DFT results

Calculations on the tetragonal Na$_8$BeAl$_4$Si$_7$O$_{24}$Cl$_2$(111) surface [P$\bar{4}$] with r2SCAN (remark: may be polar) yield a specific surface energy of 1.05 J m-2.

Calculations on the (01-18) surface of Pb3CdSe4 [R-3m] with r2SCAN+rVV10 yield a specific surface energy of 0.41 J m-2.

Calculations on the orthorhombic intermetallic ZrWMo(010) surface [Imma] with r2SCAN yield a specific surface energy of 3.04 J m-2.

Calculations on the (210) facet of cubic Ba$_4$SrBi$_3$O$_{12}$ (barium strontium bismuth oxide) [Im$\bar{3}$m] with r2SCAN (remark: perhaps lowered by a distortion) yield a specific surface energy of 0.75 J m-2.

Calculations on the orthorhombic Cu$_8$GeS$_6$(110) surface [Pna2$_1$] with r2SCAN (remark: perhaps lowered by a distortion) yield a specific surface energy of 0.33 J m-2.

With r2SCAN, we obtain for the (103) facet of tetragonal MnAlSi (manganese aluminum silicide) [I4mm] (NM calculation) (remark: may be polar) a specific surface energy of 2.44 J m-2.

With r2SCAN, we obtain for the (201) facet of orthorhombic Sc$_2$HfSe$_4$ (scandium hafnium selenide) [Cmmm] a specific surface energy of 0.46 J m-2.

Calculations on the (110) facet of monoclinic SnTe$_5$ (tin telluride) [P2/m] with r2SCAN+rVV10 yield a specific surface energy of 0.35 J m-2.